Simulation summary

r²SCAN gives Ti2TcGa intermetallic (F-43m) an energy of formation of -0.4 eV/atom. r²SCAN+U predicts that Cs3NiO2(O2)2 (P-1) has a computed least direct gap of 0.91 eV. r²SCAN predicts that sodium copper manganese selenide (NaCuMn3Se4) (Pmn21) has a volume of 24 Å³/atom. HSE06 predicts that thulium(III) telluride (Fddd) (remark: 4f levels left out) has a computed least direct gap of 1.10 eV. r²SCAN predicts that lead nickelate (Pnma) has a net moment of 0.0 μB/atom. r²SCAN predicts that Nb7Si2O11 (P-3m1) has a density of 6.51 g/cm³, a cohesive energy of 6.65 eV/atom and a states at Fermi level of 0.17 per eV per atom. r²SCAN gives NaFe2Al3O9 (P-3) a largest atomic moment of 3.79 μB, a magnetisation of 0.00 T and a lead of parallel spins over the best other order of -97 meV per magnetic atom. r²SCAN gives YNi3Pt2 intermetallic (P6/mmm) a net moment of 0.3 μB/atom. GGA-PBE gives Mn4Ni3Pd5 intermetallic (Pmmm) a volume of 14 Å³/atom. r²SCAN gives vanadium antimonide (Cmcm) a density of 6.82 g/cm³, an energy above competing phases of -19 meV/atom, a cohesive energy of 3.88 eV/atom and a states at Fermi level of 0.18 per eV per atom. r²SCAN+U predicts that lithium chromium fluoride (LiCrF4) (P21/c) has a computed band gap of 3.4 eV. HSE06 gives Hg2ZnTe2Cl2 (I212121) a computed least direct gap of 2.42 eV.